Computed values

HgCd4S5 (I-4) was studied in r2SCAN+rVV10, where its crystal density equals 5.35 g/cm³, its energy above the lowest-energy combination of other phases equals 12 meV per atom and its cohesive energy Ec equals 2.81 eV per atom. Experimentally, HgCd4S5 (phase not stated) has a density of 5.492 g/cm³ (orthorhombic, calculated from X-ray cell). The (001) surface of CaTm2Te4 (P2/m) was studied in r²SCAN, where its γ_surf equals 0.43 J m⁻². La3 Ni3 Zn1(010) (#63) (spin polarization neglected) was studied in r²SCAN, where its γ_surf equals 0.91 J m⁻². C40 HfSn2(11-21) was studied in r²SCAN, where its γ_surf equals 1.11 J m⁻². Al2GeTe (I-42d) was studied in HSE, where its theoretical Eg (direct) equals 1.63 eV and its theoretical band gap with SOC equals 1.46 eV. double perovskite Sr2CaUO6 was studied in DD-RSH-CAM with spin-orbit coupling, where its theoretical energy band gap equals 5.76 eV. Within HSE, Ga2 O6 Sr3 (#167) is found to have a net magnetic moment μ of 0.00 μ_B/atom. Cu6 Sc1 Si2(113) (#123) was studied in r²SCAN, where its workfunction equals 4.49 eV. Within r2SCAN+rVV10, Nd4RuAl (F-43m) is found to have an elastic shear modulus of 27 GPa and an E of 70 GPa. The (110) surface of Ga2SiTe (I-42d) was studied in the study of adsorption in HSE06 (starting from r2SCAN's structures), where its H adsorption energy (HSE06) equals -0.25 eV. 2H-aluminum nitride was studied in HSE, where its theoretical Eg (direct) equals 5.62 eV. Measurements on it find a band gap of 6.2 eV (adamantine, 300 K). Within r2SCAN+rVV10, Cu1 O1 Sc3 (#221) is found to have a bulk modulus of 114 GPa. Ag1 Hf8 Mg15 O32 (#8) was studied in r²SCAN (remark: the magnetic order is undecided), where its net magnetic moment μ equals 0.02 μ_B/atom. Within r²SCAN, O5 Sr2 Zn3(010) (#71) is found to have a γ_surf of 0.85 J m⁻². B2 YZn was studied in r²SCAN, where its crystal density equals 5.65 g/cm³, its cohesive energy Ec equals 3.18 eV per atom and its electronic density of states at the Fermi level N(EF) equals 0.95 per eV per atom. Within HSE06+D3, Cu1 Ge1 In1 S4 (#82) is found to have a theoretical energy band gap of 2.59 eV. Ni at an interstitial site (Ni_i) in zirconium titanate (ZrTiO4) (#18) was studied in the study of a defect (r2SCAN, against HSE06's band edges), where its defect formation energy at mid-gap under the most favorable growth conditions equals -1.09 eV and its interstitial incorporation energy of nickel from its elemental phase, with the Fermi level at the centre of the band gap equals -1.09 eV. Within rev-vdW-DF2, Sn15GeH64 (P1) is found to have a theoretical energy band gap of 4.94 eV. Co1 Se3 Y4 (#221) was studied in r²SCAN, where its volume equals 23.8 Å³ per atom. Within r2SCAN+rVV10, a neutral vacant W site (VW) in copper tungsten selenide (Cu2WSe4) (#121) (tungsten chemical potential at its upper limit) is found to have an E_f of 3.70 eV. Within optB86b-vdW, Re1 S6 Ta2 (#8) is found to have a crystal density of 7.39 g/cm³, an energy above the lowest-energy combination of other phases of -66 meV per atom and an electronic density of states at the Fermi level N(EF) of 0.38 per eV per atom. Within r²SCAN, C14 MgIr2 is found to have an elastic shear modulus of 65 GPa and an E of 177 GPa. Within r²SCAN, F48 Na8 Ni8 Pb1 Tl7 (#143) (remark: the magnetic order is undecided) is found to have a largest site-resolved magnetic moment of 1.80 μB, a spontaneous magnetization of 0.01 T and an energetic preference for ferromagnetism over the lowest-lying alternative ordering of 0.0 meV per magnetic atom. Interstitial H in trigonal Te (P3121) was studied in r2SCAN+rVV10, against HSE06's band edges, where its deepest defect level measured from the nearest band edge equals 0.18 eV, its position of the defect's donor level below E_CBM equals 0.18 eV, its EA − EV equals 0.43 eV and its formation energy of interstitial H⁺ with the Fermi level at the valence band maximum equals 1.31 eV. Cu1 Er1 Pt2 (#123) was studied in r2SCAN, from the Fermi surface, where its ⟨ħω_p⟩ equals 3.81 eV. Within GGA-PBEsol, Th31 Yb1 (#221) is found to have an elastic shear modulus of 43 GPa and an E of 105 GPa. Ag1 Ga1 Te3 Zn1 (#8) was studied in r²SCAN, where its heat of formation equals -0.40 eV per atom. Within r2SCAN+rVV10, Ge1 La2 Pt1 (#11) is found to have a heat of formation of -1.08 eV per atom. Gd1 Hf1 Rh2 (#225) was studied in r²SCAN (remark: the magnetic order is undecided), where its largest site-resolved magnetic moment equals 7.05 μB, its spontaneous magnetization equals 1.11 T, its absolute value of the spin polarization at EF equals 13 % and its energetic preference for ferromagnetism over the lowest-lying alternative ordering equals 3 meV per magnetic atom. Ir1 Mg1 O4 (#13) was studied in r²SCAN, where its crystal density equals 7.18 g/cm³, its energy above the lowest-energy combination of other phases equals 51 meV per atom and its cohesive energy Ec equals 4.82 eV per atom. Within r2SCAN+rVV10, Ca1 In1 Rh1 (#62) is found to have an elastic shear modulus of 26 GPa and an E of 71 GPa. hexagonal strontium nickelate(10-10) (spin polarization neglected) was studied in r2SCAN+U, where its γ_surf equals 0.73 J m⁻².